Calculated properties

AlN(11-20) [P6_3mc] deposited on CaCO3(10-14) [R-3c] / r2SCAN+rVV10 / work of separation W_sep: 1.21 J m-2 / shortest distance across the interface: 1.84 angstrom / dipole-induced potential shift at the interface: 0.452 eV
Cu2GeS3(010) [Cc] deposited on Si(100) [Fd-3m], coincidence cell 2 / r2SCAN+rVV10 / work of separation W_sep: 1.55 J m-2 / shortest distance across the interface: 2.17 angstrom / dipole-induced potential shift at the interface: 0.407 eV
Mn2Au(110) [I4/mmm] deposited on Pt(111) [Fm-3m] / r2SCAN+rVV10 / work of separation W_sep: 4.49 J m-2 / shortest distance across the interface: 2.64 angstrom / junction contact potential: -1.22 eV
Fm-3m NaBr(100) on P-3m1 CaMg2N2(0001) / r2SCAN+rVV10 / work of separation W_sep: 0.285 J m-2 / shortest distance across the interface: 2.90 angstrom / dipole-induced potential shift at the interface: -0.180 eV